Computed values

amorphous InGaZnO₄ cooled from the melt at 270 K/ps, metal with a share of the trapped electrons at an O vacancy holding one H (charge -1; with two electrons trapped on metals) by HSE06 on r2SCAN geometries (remark: such values missed their lab check, which had only other elements; a learned potential made the glass; most sites may ionize in a larger cell; some sites aren't minima in HSE06; most sites include a lasting rearrangement of the glass; most sites are probably less stable than at charge +1) => average absolute ¹¹⁵In quadrupole coupling constant C_Q for the 6 sites where In is bonded to 5 O 273 MHz
In-Ga-O in the amorphous phase (In:Ga at. ratio 2:1), metal with a share of the trapped electrons at an O vacancy (charge 0) by LAK on r2SCAN geometries (remark: such values missed their lab check, which had only other elements; a learned potential made the glass; some sites may ionize in a larger cell; some sites include a lasting rearrangement of the glass) => ¹¹⁵In NMR quadrupolar coupling magnitude abs(C_Q), averaged over 10 In sites 232 MHz, minimum magnitude of the ¹¹⁵In quadrupolar coupling constant C_Q over 10 In sites 75 MHz, ¹¹⁵In quadrupole coupling e²qQ/h (C_Q), largest magnitude among 10 sites occupied by In 401 MHz, spread (1 s.d.) in the absolute value of the nuclear quadrupole coupling constant C_Q of ¹¹⁵In among 10 sites where the atom is indium 95 MHz, average absolute ¹¹⁵In quadrupole coupling constant C_Q for the 5 sites where In is bonded to 4 O 253 MHz, average absolute ¹¹⁵In quadrupole coupling constant C_Q for the 4 sites where In is bonded to 5 O 187 MHz
amorphous InGaZnO_x (In/Ga/Zn molar ratio 3/2/1), metal atom (of those within 4 Å) whose 1s level changes most at interstitial H (charge +1) by LAK on r2SCAN geometries (remark: such values missed their lab check, which had only other elements; a learned potential made the glass; some sites include a lasting rearrangement of the glass) => ¹¹⁵In NMR quadrupolar coupling magnitude abs(C_Q), averaged over 4 In sites 276 MHz, minimum magnitude of the ¹¹⁵In quadrupolar coupling constant C_Q over 4 In sites 106 MHz, ¹¹⁵In quadrupole coupling e²qQ/h (C_Q), largest magnitude among 4 sites occupied by In 363 MHz, spread (1 s.d.) in the absolute value of the nuclear quadrupole coupling constant C_Q of ¹¹⁵In among 4 sites where the atom is indium 117 MHz